Formula & Space group & Case & Theory & On-site force constant (stiffest axis, with all other atoms held) [eV/Å²] & On-site force constant (middle axis, with all other atoms held) [eV/Å²] & On-site force constant (softest axis, with all other atoms held) [eV/Å²] \\
\hline
2H-MoS$_2$ & P6$_3$/mmc, No. 194 & W-for-Mo substitution adjacent to a C-for-S substitution, 2H polytype, at the measured lattice, charge 0, Cs symmetry, atom: the defect's C, with 1 W and 2 Mo as neighbours & r²SCAN & 17.8 & 15.8 & 14.6 \\